Simulation summary

a free-standing (100) film of 6 cation layers cut from antipolar orthorhombic (Pbca) HfO2, indexed on a 10.0 × 5.2 × 5.0 Å cell, with 1 HCl taken up on each face per 26 Å² cell by r2SCAN+rVV10 (remark: not checked against measurements) -> mean cation q_Bader (cation layer 1 from the surface, two-face average) 2.61 e, mean cation q_Bader (cation layer 2 from the surface, two-face average) 2.66 e, mean cation q_Bader (cation layer 3 from the surface, two-face average) 2.66 e